{"formula": "Br-exchanged Ge(110):H (one H per top Ge atom) with 2.2 H per nm² converted to Br", "case": "reaction H(surface) + 1/2 Br2(g) → Br(surface) + 1/2 H2(g), A = 1.36 nm² per surface cell", "xc": "HSE06//r²SCAN+rVV10", "remark": "r2SCAN+rVV10 missed its lab check on metals", "mean reaction energy (from zero up to this coverage) [eV]": -1.20}
{"formula": "rearranged form of hydroxylated tetragonal SrTiO3(001), SrO-ended, with OH that bridge two Sr and lattice OH, after replacing 5.0 OH per nm² by Br", "case": "reaction OH(surface) + HBr(g) → Br(surface) + H2O(g), 1.21 nm² cell", "xc": "r²SCAN+rVV10", "remark": "not checked against measurements; a rebuilt layer, which a real surface needn't reach", "mean reaction energy (from zero up to this coverage) [eV]": -0.86, "mean reaction energy (from 3.3 per nm² up to this coverage) [eV]": -0.45}
{"formula": "β-Si3N4(10-10) with 4.5 NH2 and 4.5 NH per nm², after replacing 3.0 NH2 per nm² by F", "case": "reaction NH2(surface) + HF(g) → F(surface) + NH3(g), A = 1.32 nm² per surface cell", "xc": "r²SCAN+rVV10", "remark": "not checked against measurements", "mean reaction energy (from zero up to this coverage) [eV]": -1.09, "mean reaction energy (from 1.5 per nm² up to this coverage) [eV]": -1.03}
{"formula": "initially bare Ag(111), after adsorbing 13.9 S per nm²", "case": "reaction 1/2 S2(g) → S(surface), 0.86 nm² cell", "xc": "RPBE//r²SCAN+rVV10", "remark": "r2SCAN+rVV10 missed its lab check; a rebuilt layer, which a real surface needn't reach", "mean reaction energy (from zero up to this coverage) [eV]": -0.57, "mean reaction energy (from 10.4 per nm² up to this coverage) [eV]": -0.24}
{"formula": "ZrN (100) surface, bare before adsorption, with 28.6 × 10¹⁴ F atoms/cm² adsorbed", "case": "reaction F(g) → F(surface), A = 0.84 nm² per surface cell", "xc": "rev-vdW-DF2//r²SCAN+rVV10", "remark": "not checked against measurements; a rebuilt layer, which a real surface needn't reach; its electronic state is in doubt; the slab may be too thin", "mean reaction energy (from zero up to this coverage) [eV]": -5.21}
{"formula": "4H-SiC(000-1) surface with every top-layer C capped by one H, after 12.2 H per nm² are exchanged for Cl", "case": "reaction H(surface) + 1/2 Cl2(g) → Cl(surface) + 1/2 H2(g), A = 0.98 nm² per surface cell", "xc": "HSE06//r²SCAN+rVV10", "remark": "r2SCAN+rVV10 missed its lab check on metals; a rebuilt layer, which a real surface needn't reach; on the hexagonally stacked one of this polytype's two terraces", "mean reaction energy (from zero up to this coverage) [eV]": 0.05}
{"formula": "rearranged fluorinated m-ZrO2(-111) with surface F, after HF adsorption to a coverage of 6.0 nm⁻²", "case": "reaction HF(g) → HF(surface, split or whole), A = 1.33 nm² per surface cell", "xc": "r²SCAN+rVV10", "remark": "not checked against measurements; a rebuilt layer, which a real surface needn't reach", "mean reaction energy (from 4.5 per nm² up to this coverage) [eV]": -1.15}
{"formula": "InP (110) surface, bare before adsorption, with 0.7 × 10¹⁴ O atoms/cm² adsorbed", "case": "reaction O(g) → O(surface), A = 1.47 nm² per surface cell", "xc": "rev-vdW-DF2//r²SCAN+rVV10", "remark": "r2SCAN+rVV10 missed its lab check on metals; this coverage is unstable against its neighbours, or a lower structure was missed", "mean reaction energy (from zero up to this coverage) [eV]": -4.87}